Computed values

According to r2SCAN+rVV10, I-4 Ni3P(100) on I4/mmm TiAl3(001) has a W_sep of 3.95 J/m^2, a smallest cross-interface atomic separation of 2.25 Å and a contact potential of 0.399 eV.

According to r2SCAN+rVV10, P6_3/mmc InSe(0001) grown on P-4m2 CdZnTe2(100) [zincblende (110)] has a W_sep of 0.170 J/m^2, a smallest cross-interface atomic separation of 3.54 Å and a potential step due to the interface dipole of -0.0160 eV.

At the r2SCAN+rVV10 level, Fm-3m Na2S(111) grown on F-43m GaAs(100), coincidence cell 4 shows a W_sep of 0.558 J/m^2, a smallest cross-interface atomic separation of 2.26 Å and a potential step due to the interface dipole of -1.72 eV.

At the r2SCAN+rVV10 level, I4_1/amd Mo2N(001) grown on P4_2/mnm MgF2(100) (remark: this method failed a lab check: work of separation) shows a W_sep of 1.01 J/m^2.

At the r2SCAN+rVV10 level, Fm-3m ScSe(100) grown on Immm Sr2PdO3(101) (remark: this method failed a lab check: work of separation) shows a W_sep of 1.16 J/m^2.

At the r2SCAN+rVV10 level, Cmc2_1 Rb2S3(010) grown on Pm-3m SrTiO3(100) shows a W_sep of 0.810 J/m^2, a smallest cross-interface atomic separation of 2.64 Å and a potential step due to the interface dipole of -2.02 eV.

At the r2SCAN+rVV10 level, Pm-3m BaZrO3(100) on P42/nmc ZrO2(001) shows a W_sep of 1.52 J/m^2, a smallest cross-interface atomic separation of 1.99 Å and a potential step due to the interface dipole of -0.907 eV.

According to r2SCAN+rVV10, P4/nmm WO3(001) grown on Fdd2 Ag2O3(010) has a W_sep of 0.646 J/m^2, a smallest cross-interface atomic separation of 1.97 Å and a potential step due to the interface dipole of 0.182 eV.

At the r2SCAN+rVV10 level, I4/mmm In(101) grown on Pm-3m TiTc(111) shows a W_sep of 3.21 J/m^2, a smallest cross-interface atomic separation of 2.79 Å and a contact potential of -0.276 eV.

According to r2SCAN+rVV10, P-3m1 SiTe2(01-11) on Pna21 CdP2(100) (remark: this method failed a lab check: work of separation) has a W_sep of 0.508 J/m^2.

According to r2SCAN+rVV10, Pm-3m HfRu(111) on Fddd TiSi2(001) has a W_sep of 4.73 J/m^2, a smallest cross-interface atomic separation of 2.27 Å and a contact potential of 0.638 eV.

According to r2SCAN+rVV10, Pm-3m SrTl(111) grown on R-3c Zr3O(0001) has a W_sep of 2.30 J/m^2, a smallest cross-interface atomic separation of 3.11 Å and a contact potential of -0.803 eV.